formula  system  functional  remark  result
clean W(110)  reaction MoOF4 → MoF4* + O* at a full inhibitor layer of butanethiol (bound by BuSH → C4H9* + S* + ½ H2; 2.7 per nm²), less one molecule per cell,, 1.48 nm² cell, gas at 10 Pa  transition-state theory on r2SCAN+rVV10  not checked against measurements; the product can fall back, so it assumes a further step that takes 1 s; with estimated vibrations  log10 of the net turnover frequency in s⁻¹ at 250 °C, neglecting competing reactions 2.0; log10 of the net turnover frequency in s⁻¹ at 400 °C, neglecting competing reactions 1.7; log10 of the net turnover frequency in s⁻¹ at 550 °C, neglecting competing reactions 1.6
a-Al2O3 (7.2 OH/nm²)  reaction [C2H5O]* + Hf(NMe2)4 → NMe2* + [C2H5O]Hf(NMe2)3 (Hf(NMe2)4 = tetrakis(dimethylamido)hafnium) at a full inhibitor layer of ethanol (bound by EtOH + OH* → C2H5O* + H2O; 5.4 per nm²), 1.11 nm² cell, gas at 10 Pa  transition-state theory on r2SCAN+rVV10  not checked against measurements; from a constrained structure, not a true saddle; in the adsorbed product the ligand only bridges to the surface; one patch of a glass that a learned potential made; the products lie above the transition state; the separated products may be too high; the slab has a lower form; with estimated vibrations  log10 of the net turnover frequency in s⁻¹ at 150 °C, neglecting competing reactions -9.8; log10 of the net turnover frequency in s⁻¹ at 250 °C, neglecting competing reactions -8.9; log10 of the net turnover frequency in s⁻¹ at 350 °C, neglecting competing reactions -8.3
clean Ru(0001)  reaction Hf(OtBu)4 → Hf(OtBu)3* + OtBu* (Hf(OtBu)4 = tetrakis(tert-butoxo)hafnium) at a full inhibitor layer of acetylacetone (enol) (bound by Hacac → C5H7O2* + ½ H2; 2.5 per nm²), 1.57 nm² cell, gas at 10 Pa  transition-state theory on r2SCAN+rVV10  not checked against measurements; an unconfirmed saddle; the inhibitors move aside, over an unknown barrier; the product can fall back, so it assumes a further step that takes 1 s; with estimated vibrations  log10 of the net turnover frequency in s⁻¹ at 150 °C, neglecting competing reactions -16.8; log10 of the net turnover frequency in s⁻¹ at 250 °C, neglecting competing reactions -15.8; log10 of the net turnover frequency in s⁻¹ at 350 °C, neglecting competing reactions -16.0
methylated amorphous SiO2 (a model of SiOCH), with 2.8 Si-CH3 and 1.4 OH per nm², carrying the product of C-H* + RuO4 → C-(RuO4·H)*  reaction RuO2(OH)(μ-O)* + H2 → RuHO2(μ-O)* + H2O, 1.45 nm² cell, gas at 10 Pa  transition-state theory on rev-vdW-DF2//r2SCAN+rVV10  not checked against measurements; one patch of a glass that a learned potential made; the slab may have a lower form; with estimated vibrations  log10 of the net turnover frequency in s⁻¹ at 150 °C, neglecting competing reactions -13.3; log10 of the net turnover frequency in s⁻¹ at 250 °C, neglecting competing reactions -10.2; log10 of the net turnover frequency in s⁻¹ at 350 °C, neglecting competing reactions -8.2; log10 of the net turnover frequency in s⁻¹ at 450 °C, neglecting competing reactions -6.7
clean Cu(111)  reaction AlHMe2 → AlMe2* + H* (AlHMe2 = hydridodimethylaluminium), 0.88 nm² cell, gas at 10 Pa  transition-state theory on rev-vdW-DF2//r2SCAN+rVV10  this method missed its lab check on sticking probabilities; assumes that the H is carried off; no saddle was found  log10 of the net turnover frequency in s⁻¹ at 150 °C, neglecting competing reactions 4.5; log10 of the net turnover frequency in s⁻¹ at 250 °C, neglecting competing reactions 4.5; log10 of the net turnover frequency in s⁻¹ at 350 °C, neglecting competing reactions 4.4; log10 of the net turnover frequency in s⁻¹ at 450 °C, neglecting competing reactions 4.4
bare TiN(100)  reaction Ru(chd)(CO)3 → Ru(chd)(CO)2* + CO* (Ru(chd)(CO)3 = tricarbonyl(1,3-cyclohexadiene)ruthenium) at a full inhibitor layer of acetylacetone (enol) (bound by Hacac → C5H7O2* + ½ H2; 3.4 per nm²), 1.78 nm² cell, gas at 10 Pa  transition-state theory on r2SCAN+rVV10  not checked against measurements; from a constrained structure, not a true saddle; its electronic state is in doubt; the final products' energy is unknown; with estimated vibrations  log10 of the net turnover frequency in s⁻¹ at 150 °C, neglecting competing reactions -34.3; log10 of the net turnover frequency in s⁻¹ at 250 °C, neglecting competing reactions -28.3; log10 of the net turnover frequency in s⁻¹ at 350 °C, neglecting competing reactions -24.2
clean Mo(110)  reaction WF6 → WF5* + F*, 1.12 nm² cell, gas at 10 Pa  transition-state theory on rev-vdW-DF2//r2SCAN+rVV10  this method missed its lab check on sticking probabilities; a higher saddle may lie on the way; a lower path may exist; the adsorbed molecule has a nearly broken bond; the product can fall back, so it assumes a further step that takes 1 s  log10 of the net turnover frequency in s⁻¹ at 150 °C, neglecting competing reactions 3.1; log10 of the net turnover frequency in s⁻¹ at 250 °C, neglecting competing reactions 2.5; log10 of the net turnover frequency in s⁻¹ at 350 °C, neglecting competing reactions 2.1; log10 of the net turnover frequency in s⁻¹ at 450 °C, neglecting competing reactions 1.9
a-Si3N4 surface bearing 4.3 NH2 groups and 4.3 NH groups per nm²  reaction [C2H3O2]* + Ru(dmpd)2 → dmpd* + [C2H3O2]Ru(dmpd) (Ru(dmpd)2 = bis(2,4-dimethylpentadienyl)ruthenium) at a full inhibitor layer of acetic acid (bound by AcOH + NH2* → C2H3O2* + NH3; 4.3 per nm²), less one molecule per cell,, 1.16 nm² cell, gas at 10 Pa  transition-state theory on r2SCAN+rVV10  not checked against measurements; from a constrained structure, not a true saddle; its edge-sharing tetrahedra may be unusually reactive; one patch of a glass that a learned potential made; the final products' energy is unknown; the slab has a lower form; with estimated vibrations  log10 of the net turnover frequency in s⁻¹ at 150 °C, neglecting competing reactions -46.5; log10 of the net turnover frequency in s⁻¹ at 250 °C, neglecting competing reactions -38.0; log10 of the net turnover frequency in s⁻¹ at 350 °C, neglecting competing reactions -32.3
a-HfO2 (6.7 OH/nm²)  reaction O-H* + Hf(MeCp)2Me2 → O-Hf(MeCp)Me2* + MeCpH (Hf(MeCp)2Me2 = dimethylbis(methylcyclopentadienyl)hafnium), 1.19 nm² cell, gas at 10 Pa  transition-state theory on optB88-vdW//r2SCAN+rVV10  r2SCAN+rVV10 missed its lab check on sticking probabilities; a lower path may exist; crowded by its periodic images; one patch of a glass that a learned potential made; with estimated vibrations  log10 of the net turnover frequency in s⁻¹ at 150 °C, neglecting competing reactions -3.3; log10 of the net turnover frequency in s⁻¹ at 250 °C, neglecting competing reactions -1.0; log10 of the net turnover frequency in s⁻¹ at 350 °C, neglecting competing reactions -1.1; log10 of the net turnover frequency in s⁻¹ at 450 °C, neglecting competing reactions -1.3